{"formula": "B4 zinc(II) oxide", "case": "sodium interstitial (Na_{i})", "xc": "DD-RSH-CAM", "dNN(Na–O) at q = +1 [Å]": 2.13}
{"formula": "amorphous InGaZnO4 (cooled at 3 K/ps)", "case": "O atom (bonded to 1 In, 1 Ga and 2 Zn at 1.82 to 2.32 Å), defect-free, quenched sample 5", "xc": "HSE06 on r2SCAN geometries", "remark": "such values missed their lab check; a learned potential made the glass", "C_Q(¹⁷O) [MHz]": 4.13}
{"formula": "interstitial O in amorphous In-Ga-Zn oxide (In:Ga:Zn = 10:1:1)", "case": "at a site where it rests at charge 0 as a peroxide ion, with O bonded to Ga at 1.87 Å, In at 2.24 Å, and O bonded to In at 2.21 Å, In at 2.30 Å", "xc": "HSE06 (relaxed in HSE06)", "remark": "a learned potential made the glass; not checked against measurements, and a related check on crystals missed; one site in one model", "trap depth Ec − Et (0/-1) [eV]": -0.36, "trap depth Ec − Et (-1/-2) [eV]": 1.04, "trap level Et − Ev (0/-2) [eV]": 1.80, "trap level Et − Ev (0/-1) [eV]": 2.50, "trap level Et − Ev (-1/-2) [eV]": 1.10}
{"formula": "amorphous SiO2 with 4.1 OH per nm², carrying the product of O-H* + Mo(cht)(CO)3 → O-Mo(CO)3(cht·H)*", "case": "reaction Mo(CO)3(cht·H)* + H2 → Mo(CO)2(cht·H)(H2)* + CO, 1.45 nm² cell, gas at 10 Pa", "xc": "transition-state theory on rev-vdW-DF2//r2SCAN+rVV10", "remark": "not checked against measurements; from a constrained structure, not a true saddle; one patch of a glass that a learned potential made; the slab has a lower form; with estimated vibrations", "base-10 logarithm of the unimolecular rate constant from the adsorbed state in s⁻¹ at 250 °C": -1.9}
{"formula": "gas-phase dissociative ionization e⁻ + Mo(acac)2 → Mo(acac)⁺ + acac + 2 e⁻", "case": "acac: acetylacetonato", "xc": "B2GP-PLYP-D3(BJ)//ωB97X-D3(BJ)", "remark": "not checked against measurements", "thermodynamic threshold (T = 0 K) [eV]": 11.00}
{"formula": "hydrogenated amorphous silicon nitride (SiN:H) with 20% H (modelled as Si44N62H26)", "case": "one Ne atom, at one cell's lowest site, centred 2.12 Å from the nearest atom of the undisturbed glass, closest contact Ne to H 2.16 Å", "xc": "r2SCAN+rVV10", "remark": "not checked against measurements; the glass is a bond-switching model", "solution energy (relative to the free gas, negative if bound) [eV]": -0.02, "change in zero-point energy on dissolution [eV]": 0.02}
{"formula": "RuSi(110) (CsCl prototype, Ru/Si termination) with Ti on one Si site 2.1 Å deep", "xc": "BEEF-vdW on rescaled rev-vdW-DF2 geometries", "remark": "the same calculation in rev-vdW-DF2 missed its lab check on pure metals", "substitution energy of Ti for Si relative to bulk Ti and bulk Si [eV]": -1.04, "segregation energy E_seg with respect to the same type of site at a depth of 4.2 Å (negative if this site is favoured) [eV]": -0.13}
{"formula": "gaseous Al(O2CH)3", "case": "name: tris(formato)aluminium", "xc": "binary-encounter-Bethe (BEB) theory on Hartree-Fock orbitals with an ωB97M-V threshold", "remark": "not checked against measurements", "peak electron-impact TICS [Å²]": 14.6, "electron energy at the peak of the ionisation cross section [eV]": 98}